alpha-quartz silica, substitutional Mg on the Si site, charge -1, spin 1/2, about C1 symmetry, nucleus: O with 2 Si at 1.61 to 1.62 Å, 2.58 Å from the atom with the most spin; DD-PBE0 on HSE06 geometries (remark: HSE06, which gave the structure, may spread the hole too far); isotropic ¹⁷O hyperfine constant A_iso -3.99 MHz; ¹⁷O anisotropic HFCC A_aniso (A∥ = A_iso + 2A_aniso) -8.48 MHz; ¹⁷O quadrupole coupling constant -5.42 MHz; Voronoi atomic spin population ρ 0.042 electrons